Calculated properties

Within HSE, a substitutional Zr impurity at the Hf site (14-fold site) in monoclinic Hf4NiGe4 (space group C2/m) (1 out of 12) is found to have a D(E) averaged from about 0.4 eV below to about 0.4 eV above EF of 0.356 states/eV per atom.
Within HSE, LaIrGe2Si (space group I4mm) is found to have a calculated bandgap energy of 0.00 eV.
Within r2SCAN+rVV10, a substitutional vanadium impurity at the Sb site (3-fold site) in stibnite (Sb2S3) (6.25% V doping) is found to have a M_tot per cell of 2 μ_B and a largest atomic spin magnetic moment of 1.862 μ_B.
A neutral vacant Ga site (site 4 of 5) in rhombohedral Ga5Al2Sb7 (space group R3m) (42-atom supercell, elemental reference states) was studied in SevenNet-0 (machine-learned potential), where its formation energy E_f equals 1.27 eV.